Task: estimate the PBEsol result for AgZnPO4 (silver zinc phosphate) [I-4] (-1.6% equibiaxial strain in (001)) (remark: without LO-TO splitting).
Answer: highest zone-center phonon 990 cm⁻¹